We ran transition-state theory on r2SCAN+rVV10 (no better than guessing on published processes) on the initial uptake of methoxo(methyl)bis(methylcyclopentadienyl)hafnium after the inhibitor butanal (100 Pa; a full layer wherever it stays) on bare W(110) vs. amorphous Si$_3$N$_4$, NH$_2$ and NH densities 4.3 and 4.3 nm⁻² (precursor supplied at 10 Pa) (remark: this method missed its lab check on sticking probabilities; first steps on ideal surfaces, not a film's selectivity; one patch of a glass that a learned potential made; the slab has a lower form; this approach missed its lab check on selectivity; uptake on W(110) may be too high) and found that its log10 of the uptake rate on W(110) over that on Si3N4 (150 °C) is -11.9, its log10 of the uptake rate on W(110) over that on Si3N4 (250 °C) is -9.5 and its log10 of the uptake rate on W(110) over that on Si3N4 (350 °C) is -7.8.